Computed values

We ran DFT-HSE06 on Hf substituting for Ti in TiRhCu4 [F-43m] (1 in 4) and found that its DOS near EF (about ±0.4 eV) is 0.514 states/eV per atom.
We ran HSEsol on MgZr₂Sn [I4/mmm] and found that its DOS near EF (about ±0.4 eV) is 0.501 states/eV per atom.
We ran HSE12s on neutral Cu(Au) (site 1 of 7) in Au₁₃Cu₃ [Amm2] (calculated in a cell of 32 atoms) and found that its DOS near EF (about ±0.4 eV) is 0.206 states/eV per atom.
We ran DFT-r2SCAN on Ni(Pd) (10-fold site) in CaPd₁₂ [P6/mmm] (1 of 36 replaced) and found that its DOS near EF (about ±0.4 eV) is 1.271 states/eV per atom, its spin polarisation of the electronic states near the Fermi level is -9.07 % and its maximum local spin moment is 1.208 μ_B.
When Ge(Al) in HfRh₄Zn₂Al [P4/mmm] (1 of 4 replaced) is calculated with DFT-HSE06, the DOS near EF (about ±0.4 eV) is 0.156 states/eV per atom.
When Pt₄Cu₅Al [P1̄] is calculated with DFT-r2SCAN, the DOS near EF (about ±0.4 eV) is 0.363 states/eV per atom.
When neutral V(Ni) (site 1 of 3) in Y₂Ni₄CuAs₃ [P4̄m2] (calculated in a cell of 30 atoms) is calculated with r²SCAN+rVV10, the DOS near EF (about ±0.4 eV) is 0.515 states/eV per atom.
When Ca3Ir2Si4 [C2/m] is calculated with HISS, the DOS near EF (about ±0.4 eV) is 0.314 states/eV per atom.